First-principles data

Task: estimate the r2SCAN result for Zr6AgAs2 in P-62m.
Answer: ⟨q_Bader⟩(Zr) 0.96 e, ⟨q_Bader⟩(Ag) -2.00 e and ⟨q_Bader⟩(As) -1.88 e